DFT results

Formula & Functional & Ideal work of separation [J m⁻²] & Shortest distance across the interface [Å] & Interface dipole potential [eV] \\
\hline
Fm-3m K2Se(111) on Fd-3m Ge(111) & r²SCAN+rVV10 & 0.470 & 2.45 & -2.50 \\